First-principles data

We ran rev-vdW-DF2//r2SCAN+rVV10 on the reaction [CHO2]* + HfCl4 → Cl* + [CHO2]HfCl3 at a full inhibitor layer of HCOOH (bound by HCOOH + OH* → CHO2* + H2O; 4.1 per nm²), less one molecule per cell, on OH-terminated amorphous SiO₂ (4.1 OH nm⁻²) (1.45 nm² cell) (remark: not checked against measurements; an unconfirmed saddle; one patch of a glass that a learned potential made; the slab has a lower form) and found that its transition-state energy (relative to the separated reactants) is -0.15 eV and its activation barrier (from the adsorbed state) is 0.74 eV.